{"formula": "Hf4O5", "sg": "I4/m, No. 87", "xc": "WC", "remark": "doubtful: it includes the strain energy of another functional's geometry", "enthalpy of formation [eV atom⁻¹]": -2.72}
{"formula": "Nb5Ru", "sg": "P4/mmm, No. 123", "xc": "DFT-LDA", "remark": "doubtful: it includes the strain energy of another functional's geometry", "enthalpy of formation [eV atom⁻¹]": -0.11}
{"formula": "Co5Al7", "sg": "Amm2, No. 38", "xc": "HSE06 hybrid DFT", "remark": "doubtful", "enthalpy of formation [eV atom⁻¹]": -0.16}
{"formula": "Hf2IrAl5", "sg": "C2/m, No. 12", "xc": "HSE06 hybrid DFT", "enthalpy of formation [eV atom⁻¹]": -0.40}
{"formula": "Pb6S5Se", "sg": "C2/m", "xc": "HSE06 hybrid DFT", "enthalpy of formation [eV atom⁻¹]": -0.56}
{"formula": "FeNi7", "sg": "P-6m2, No. 187", "xc": "DFT (PBEsol)", "enthalpy of formation [eV atom⁻¹]": -0.02}
{"formula": "CaMgPH", "sg": "P63mc, No. 186", "xc": "r2SCAN meta-GGA", "enthalpy of formation [eV atom⁻¹]": -0.93}
{"formula": "CdFe2O4", "sg": "Imma", "xc": "r2SCAN+rVV10", "enthalpy of formation [eV atom⁻¹]": -1.52, "experiment": "CdFe2O4 (Fd-3m): formation enthalpy -1069.8 kJ/mol"}